First-principles data

## trigonal iridium mercury tin antimonide Ir9HgSn8Sb2 in P-3m1, trigonal
DFT (r2SCAN) results
net magnetic moment: 0.00 μB per atom

## η2-AlCu, slab: large
DFT (r2SCAN) results
adsorption energy of Cl by r2SCAN: -1.64 eV